{"compound": "Ge(100)-(2×1):SH,H with one SH and one H per dimer and the SH groups aligned along one side of the row", "system": "reaction S-H* + WF6 → S-WF5* + HF (first ligand exchange), slab model with a 1.28 nm² lateral cell", "method": "transition-state theory on r²SCAN+rVV10", "remark": "this method missed its lab check on barriers", "log10 of the gas-surface reaction rate in s⁻¹ per free site at a reactant gas pressure of 1 Torr and 100 °C": -7.6, "log10 of the gas-surface reaction rate in s⁻¹ per free site at a reactant gas pressure of 1 Torr and 200 °C": -6.0, "log10 of the gas-surface reaction rate in s⁻¹ per free site at a reactant gas pressure of 1 Torr and 300 °C": -5.0, "log10 of the gas-surface reaction rate in s⁻¹ per free site at a reactant gas pressure of 1 Torr and 400 °C": -4.2, "log10 of the rate coefficient in s⁻¹ for crossing the barrier out of the adsorbed state at 100 °C": -0.8, "log10 of the rate coefficient in s⁻¹ for crossing the barrier out of the adsorbed state at 200 °C": 1.6}
{"compound": "chlorine-passivated Si(100)-2×1 surface with one chlorine atom on each dimer atom", "system": "etch step (*O)2(*SiCl)SiCl + Cl2(g) → (*O)2SiCl2 + *SiCl2 (Cl2 breaking the Si-Si dimer bond; O inserted in two of its back bonds), simulation box with 1.18 nm² in-plane area", "method": "transition-state theory on HSE06-D3(BJ)//r²SCAN+rVV10 with a CCSD(T) cluster correction", "remark": "r2SCAN+rVV10 missed its lab check on barriers; a lower path may exist", "log₁₀[r(1 Torr, 25 °C)/s⁻¹] for reaction from the gas phase (r per free site)": -16.0, "log₁₀[r(1 Torr, 250 °C)/s⁻¹] for reaction from the gas phase (r per free site)": -8.1, "log₁₀[r(1 Torr, 600 °C)/s⁻¹] for reaction from the gas phase (r per free site)": -3.8, "common logarithm of the rate coefficient in s⁻¹ for crossing the barrier from the adsorbed state at 25 °C": -9.0, "common logarithm of the rate coefficient in s⁻¹ for crossing the barrier from the adsorbed state at 250 °C": -0.3}
{"compound": "α-quartz SiO2(0001) with 9.7 F per nm²", "system": "etch step (*O)2SiF2 + H(g) → (*O)SiHF2 + *O• (H• breaking the Si-O back bond, from the Si side), 1.44 nm² cell", "method": "transition-state theory on HSE06-D3(BJ)//r²SCAN+rVV10 with a CCSD(T) cluster correction", "remark": "this method missed its lab check on barriers; a lower path may exist; semilocal DFT tends to lower or remove radicals' barriers", "log₁₀[r(1 Torr, 25 °C)/s⁻¹] for reaction from the gas phase (r per free site)": -43.4, "log₁₀[r(1 Torr, 250 °C)/s⁻¹] for reaction from the gas phase (r per free site)": -22.4, "log₁₀[r(1 Torr, 600 °C)/s⁻¹] for reaction from the gas phase (r per free site)": -11.3}